Calculated properties

DFT (PBE) predicts that the (110) zircon-type scandium orthophosphate surface (7.1-Å-thick slab) has a conduction band minimum below the vacuum level of 3.8 eV.
DFT-LDA gives a (110)-cut slab of indium(III) phosphide (InP) (thickness t ≈ 8 Å) a conduction band minimum below the vacuum level of 4.3 eV.
HSE06@PBE predicts that the (100) ordered Mg₀.₈Zn₀.₂S surface in C2/m (21.2-Å-thick slab) has a conduction band minimum below the vacuum level of 3.4 eV.
hybrid DFT (HSE06) gives an ultrathin sheet of tetradymite-type Sb₂SeTe₂ in R3̄m (1 ML) a conduction band minimum below the vacuum level of 4.1 eV.
PBE+D3 predicts that an ultrathin sheet of arsenic(III) selenide (As₂Se₃) in R3̄m (1 ML) has a conduction band minimum below the vacuum level of 4.7 eV.
DFT-LDA predicts that the (112̄0) ordered In₀.₄Ga₀.₆As₀.₈Sb₀.₂ surface in R3m (6.3-Å-thick slab) has a conduction band minimum below the vacuum level of 4.7 eV.
PBE+D3 gives the (0001) beta-silicon nitride surface in P6₃/m (4.4-Å-thick slab) a conduction band minimum below the vacuum level of 4.6 eV. As measured, Si3N4 (amorphous) has an electron affinity of 2 eV.
DFT (PBEsol) gives the (11-20) surface of SrMg2N2 in P-3m1 (7.3 Å film) a conduction band minimum below the vacuum level of 2.2 eV.
hybrid DFT (HSE06) gives the (112̄0) InGa₂SbAs₂ surface in P3m1 (6.4-Å-thick slab) a conduction band minimum below the vacuum level of 4.3 eV.
DFT (PBE) predicts that the (110) thortveitite-type magnesium pyroarsenate surface (5.1-Å-thick slab) has a conduction band minimum below the vacuum level of 4.2 eV.
optB88-vdW predicts that an ultrathin sheet of WTiMoS₆ in Cm (1 ML) has a conduction band minimum below the vacuum level of 6.0 eV.
DFT (r2SCAN) gives the (110) facet of boron nitride (BN) in F4̄3m (3.8-Å-thick slab) a conduction band minimum below the vacuum level of 5.4 eV. As measured, BN (cubic, F-43m) has an electron affinity of -0.3 eV.